DFT results

Ti₃V₃MoFe intermetallic [R3, #146], m/n superlattice, m = 1, n = 1 by MACE-MPA-0 (machine-learned potential) → E_f 0.00 eV atom⁻¹
Cr2P [Fm-3m] by HSE06 (remark: doubtful: it includes the strain energy of another functional's geometry) → E_f 0.04 eV atom⁻¹
Sr₂LiAgIn₄Sn₂ [Aem2, #39], m/n superlattice, m = 2, n = 2 by r2SCAN+SOC → E_f -0.47 eV atom⁻¹
Nb2Pd [I4/mcm] by LDA → E_f -0.09 eV atom⁻¹